Calculated properties

With DFT-r2SCAN, we obtain for a (10-11) slab of iron monostannide (~8 Å thick, outermost Sn replaced by In) a density of electronic states g(E) within roughly 0.2 eV on either side of the Fermi level of 0.514 states/eV per atom, a spin polarization near E_F of -30.78 % and a highest spin moment of any atom of 2.921 μB.
With DFT (LDA), we obtain for the (110) face of orthorhombic Ag2 Sb1 Se1 Te2 (Cmc2_1, No. 36) (12.4 Å thick layer) a density of electronic states g(E) within roughly 0.2 eV on either side of the Fermi level of 0.483 states/eV per atom.
With DFT-PBEsol, we obtain for the (0001) surface of Ta2Nb5 (R-3m) (6.6 Å film) a density of electronic states g(E) within roughly 0.2 eV on either side of the Fermi level of 1.075 states/eV per atom.
With DFT-HSE06, we obtain for hexagonal Cu6 In1 Sn1 (P-6m2, No. 187) a density of electronic states g(E) within roughly 0.2 eV on either side of the Fermi level of 0.248 states/eV per atom.
With DFT-PBEsol, we obtain for the (010) face of orthorhombic Hf1 N2 Ti2 (Immm, No. 71) (8.2 Å thick layer) a density of electronic states g(E) within roughly 0.2 eV on either side of the Fermi level of 0.541 states/eV per atom.
With DFT (LDA), we obtain for tetragonal Hf1 Rh1 Sc1 Zn1 (P4mm, No. 99) a density of electronic states g(E) within roughly 0.2 eV on either side of the Fermi level of 0.763 states/eV per atom and an average v_F of 3.267 10⁵ m/s.
Calculations on a (001) slab of Au2 Bi1 Sn1 (~8 Å thick ({10-10} of the parent hexagonal lattice), outermost Bi replaced by In) with DFT-PBEsol yield a density of electronic states g(E) within roughly 0.2 eV on either side of the Fermi level of 0.461 states/eV per atom.
Calculations on the (100) face of tetragonal Ca1 Ga1 Si1 Zn2 (I-4m2, No. 119) (6.0 Å thick layer) with DFT-HSE06 (remark: doubtful) yield a density of electronic states g(E) within roughly 0.2 eV on either side of the Fermi level of 0.301 states/eV per atom.
Calculations on the (110) surface of Co2PdAl3 (P4/mmm) (7.9 Å film) with DFT-HSE06 yield a density of electronic states g(E) within roughly 0.2 eV on either side of the Fermi level of 0.340 states/eV per atom, a spin polarization near E_F of -9.74 % and a highest spin moment of any atom of 1.636 μB.
Calculations on the (010) surface of YPdGa2 (Cmcm) (5.0 Å film) with DFT-PBEsol yield a density of electronic states g(E) within roughly 0.2 eV on either side of the Fermi level of 0.735 states/eV per atom.
Calculations on the (100) face of orthorhombic Co2 Ge1 N1 Sr1 (Cmcm, No. 63) (7.8 Å thick layer) with DFT-HSE06 yield a density of electronic states g(E) within roughly 0.2 eV on either side of the Fermi level of 0.391 states/eV per atom.
With r2SCAN+SOC, we obtain for the (001) surface of HfZr4C4 (I4/m) (9.3 Å film) (remark: doubtful) a density of electronic states g(E) within roughly 0.2 eV on either side of the Fermi level of 0.326 states/eV per atom.
With TASK, we obtain for the (10-10) face of hexagonal Ga1 Pt2 Ti1 (P6_3/mmc, No. 194) (7.3 Å thick layer) a density of electronic states g(E) within roughly 0.2 eV on either side of the Fermi level of 0.535 states/eV per atom.
With DFT-PBEsol, we obtain for the (110) face of tetragonal Al3 Fe1 Rh2 (P4/mmm, No. 123) (4.1 Å thick layer) a density of electronic states g(E) within roughly 0.2 eV on either side of the Fermi level of 0.524 states/eV per atom, a spin polarization near E_F of -8.87 % and a highest spin moment of any atom of 2.256 μB.
With v2-sregTM, we obtain for a (001) slab of Cu1 In2 La1 (slab thickness of about 11 Å, indexed in the ordered cell, In atoms nearest the surface replaced with Al) a density of electronic states g(E) within roughly 0.2 eV on either side of the Fermi level of 0.703 states/eV per atom.
Calculations on a (001) slab of diyttrium carbide (~8 Å thick) with MS0 yield a density of electronic states g(E) within roughly 0.2 eV on either side of the Fermi level of 0.498 states/eV per atom.